Task: estimate the r2SCAN+rVV10 result for a single Rh adatom on Rh(111) with a quarter monolayer of O (remark: this method missed its lab check on metal adatoms; the slab's magnetism may be an artefact; the added element's arrangement is assumed).
Answer: energy of adsorption from the free atom (negative for stable adsorption) -4.083 eV

Task: estimate the RPBE//rev-vdW-DF2 result for the reaction SiHF2* → SiHF* + F* on Si-terminated PtSi(011) (axes b < a < c) (remark: not checked against measurements).
Answer: reaction energy E_rxn, non-interacting separate adsorbates -0.08 eV

Task: estimate the r2SCAN result for Si (Fd-3m) (under a constant hydrostatic pressure of 4 GPa, in tension along [100], other stresses relaxed, stress and strain counted from the hydrostatic state).
Answer: lowest phonon frequency at 22.5% tensile strain (small-supercell wavevectors, translational modes excluded, negative if imaginary) 3.39 THz

Task: estimate the PBE0-D3(BJ)/SMD//B3LYP-D4 result for Ge–N bond scission by HF(aq) in the Ge(OH)3-NHGe(OH)3 cluster model of an oxidized Ge nitride surface (3 extra explicit H2O, [etchant] = 1 M, associative pathway) (remark: this method missed its lab check).
Answer: relative Gibbs energy of the post-reaction complex (25 °C, separated reactants as zero) -14.2 kJ/mol